[r2SCAN meta-GGA] Ca2PbOsO6 (R3), 189Os Mössbauer spectrum: δ(Os) relative to the ¹⁸⁹Ir source = -0.77 mm/s
[r²SCAN+rVV10] C3I2O3Os (C2/m), Mössbauer signal from 189Os nuclei: δ(Os) relative to the ¹⁸⁹Ir source = 0.04 mm/s
[r2SCAN meta-GGA] CuLi4O6Os (C2), Mössbauer signal from 189Os nuclei: δ(Os) relative to the ¹⁸⁹Ir source = -1.00 mm/s
[r2SCAN meta-GGA] AcAlOsO6 (P312), 189Os Mössbauer spectrum: δ(Os) relative to the ¹⁸⁹Ir source = -1.02 mm/s
[r²SCAN+rVV10] I12La6OsSr (R-3), Mössbauer signal from 189Os nuclei: δ(Os) relative to the ¹⁸⁹Ir source = -3.08 mm/s
[r2SCAN meta-GGA] O3OsRa (P63/mmc), Mössbauer signal from 189Os nuclei: δ(Os) relative to the ¹⁸⁹Ir source = 1.11 mm/s
[r2SCAN meta-GGA] Ba2LiN4Os (P21/m), Mössbauer signal from 189Os nuclei: δ(Os) relative to the ¹⁸⁹Ir source = -2.76 mm/s
[r2SCAN meta-GGA] Rb3LiOsO4 (C2/c), 189Os Mössbauer spectrum: δ(Os) relative to the ¹⁸⁹Ir source = -2.02 mm/s
[r2SCAN meta-GGA] Fe2O8OsSc (Cmmm), Mössbauer signal from 189Os nuclei: δ(Os) relative to the ¹⁸⁹Ir source = -1.51 mm/s
[r2SCAN meta-GGA] GeHfOs (P-62m), Mössbauer signal from 189Os nuclei: δ(Os) relative to the ¹⁸⁹Ir source = 0.36 mm/s
[r2SCAN meta-GGA] Ba6N6OOs2 (R-3), Mössbauer signal from 189Os nuclei: δ(Os) relative to the ¹⁸⁹Ir source = -2.71 mm/s
[r²SCAN+rVV10] Ag2OsBr6 (R-3), 189Os Mössbauer spectrum: δ(Os) relative to the ¹⁸⁹Ir source = 1.08 mm/s
[r2SCAN meta-GGA] Dy3Os (Pnma), 189Os Mössbauer spectrum: δ(Os) relative to the ¹⁸⁹Ir source = -2.31 mm/s
[r²SCAN+rVV10] CsAgOsCl6 (C2), 189Os Mössbauer spectrum: δ(Os) relative to the ¹⁸⁹Ir source = 1.00 mm/s
[r2SCAN meta-GGA] scheelite-type O4OsRb, Mössbauer signal from 189Os nuclei: δ(Os) relative to the ¹⁸⁹Ir source = -2.67 mm/s
[r2SCAN meta-GGA] O12OsSc6 (R-3), Mössbauer signal from 189Os nuclei: δ(Os) relative to the ¹⁸⁹Ir source = -1.03 mm/s